Compound  Case  Functional  Remark  a_iso(⁹¹Zr) [MHz]
baddeleyite (ZrO₂)  nearest-neighbor N_O–Mg_Zr pair, charge +2, spin 1/2, on the O site with 3 Zr at a mean 2.09 Å, about C1 symmetry, nucleus: Zr with 7 O at 2.09 to 2.28 Å, 3.31 Å from the atom with the most spin  PBEsol on HSE06 geometries  the isotropic part is numerically unsure by about 3 MHz; the isotropic part lacks core polarization  -18.1